Calculated properties

compound, symmetry, case, method, surface energy σ [J/m^2]
Fe3Ni3Pt2 (112) surface, Pmmm, -, DFT-r2SCAN, 2.06
MoAl2 (11-21) surface, P6222, -, DFT-r2SCAN, 1.60
Ti4GaN2, P63/mmc, (20-21) surface, DFT-r2SCAN, 1.99
InBi (001) surface, P4/nmm, -, r2SCAN+rVV10, 0.33
CuSiAsTe (11-20) surface, R3m, -, r2SCAN+rVV10, 0.44
Cu2CdSiS4 (001) surface, I-42m, -, DFT-r2SCAN, 0.39
Zr2NiAs (100) surface, P21/m, non-spin-polarized, DFT-r2SCAN, 1.78
alpha-Ta5Si3 (111) surface, I4/mcm, -, DFT-r2SCAN, 2.78